Within GW (G₀W₀@HSE06), Sr2PbO4-type Cd₂SnO₄ (uniaxial ε_[001] = +2.25%, ε⊥ = 0) is found to have a calculated VBM–CBM gap of 2.02 eV. Within vdW-DF2, HfZrSnS₆ (R3) is found to have a calculated VBM–CBM gap of 0.15 eV.